First-principles data

Calculations on Zn6HgCdTe7Se (Cm) with AM05 (remark: doubtful: it includes the strain energy of another functional's geometry) yield a mixing enthalpy with respect to Cm CdHgZn6Te8 and Cm CdHgZn6Se8 of 8.268 meV per atom.